Computed values

A slab model of the (100) surface of SrPd4Si4 (approximately 8 Å thick, indexed in the unit cell of the ordered structure) was studied in DFT-r2SCAN, where its work function equals 4.15 eV.
a Pd2AuBi4(10-11) slab [R-3m] (11.8 Å thin film) was studied in DFT-PBEsol, where its work function equals 4.15 eV.
The (110) surface of Ti3NbFe2 [P4/mmm] (8.3 Å film) was studied in DFT-PBEsol, where its work function equals 4.36 eV.
a SrCa2Zn2Ga2(11-20) slab [R-3m] (11.2 Å thin film) was studied in HSE12, where its work function equals 3.43 eV.
Within r²SCAN+D3(BJ)+SOC, the (11-20) surface of MoRuGe [P-6m2] (4.2 Å film) is found to have a work function of 4.53 eV.
Within DFT-PBEsol, a MoRh2Co(100) slab [I4/mmm] (7.5 Å thin film) is found to have a work function of 4.78 eV.
a Sc4O5(001) slab [I4/m] (8.6 Å thin film) was studied in BEEF-vdW, where its work function equals 2.36 eV.
Within v2-sregTM, the (10-11) surface of HfMn6Sn6 [P6/mmm] (12.2 Å film) is found to have a work function of 4.41 eV.
Within DFT (LDA), a Cs2Rh2NiS4(110) slab [Fmmm] (7.6 Å thin film) is found to have a work function of 3.73 eV.
Within vdW-DF3-opt1, a VNiGa(110) slab [I4mm] (15.1 Å thin film) is found to have a work function of 4.62 eV.
Within DFT-HSE06, a Pd6ZnSi(100) slab [I4/mmm] (6.1 Å thin film) is found to have a work function of 5.03 eV.
Within optPBE-vdW, a Ca4PdAu2Ag(11-20) slab [R-3m] (12.6 Å thin film) is found to have a work function of 3.12 eV.
Within DFT-r2SCAN, a (001) film of Pd4Au3 (about 10 Å thick ({110} on the underlying cubic axes), with Ag for the outermost Pd) is found to have a work function of 4.08 eV.
Within DFT-HSE06, a Zr3RuZn2(10-10) slab [P-3m1] (8.0 Å thin film) is found to have a work function of 3.90 eV.
Within r²SCAN+D3(BJ)-ATM, a Zr2Nb2CN3(11-20) slab [R3m] (7.9 Å thin film) is found to have a work function of 3.16 eV.
Within HSEsol, a NbW4Mo5(101) slab [P4/mmm] (9.3 Å thin film) is found to have a work function of 3.86 eV.